[r2SCAN] orthorhombic Ti2VAl3 in #65, (010) slab, terminated by TiAl over VAl: outward relaxation of surface Ti atoms relative to the slab center = -0.04 Å, outward relaxation of surface Al atoms relative to the slab center = -0.04 Å
[r2SCAN with HSE06 band edges] breyite (CaSiO3) in P-1, interstitial Si: N_unpaired (q = +4) = 0.00, N_unpaired (q = +2) = 0.00, N_unpaired (q = 0) = 0.00, N_unpaired (q = -1) = 1, N_unpaired (q = -2) = 0.00
[r2SCAN+rVV10 with HSE06 band edges] RbCdCl3 in Pnma, In on Cd's site, in the growth that favours it most (remark: further charges may be stable): formation energy at the VBM for charge state +1 = -2.86 eV, formation energy at the VBM for charge state 0 = 0.81 eV, formation energy at the VBM for charge state -1 = 4.38 eV
[r2SCAN with HSE06 band edges] trigonal BiGaTeO6 in #149, tin atom occupying a bismuth lattice site (remark: further charges may be stable): emission FWHM at room temperature for hole capture in charge state -1 = 0.57 eV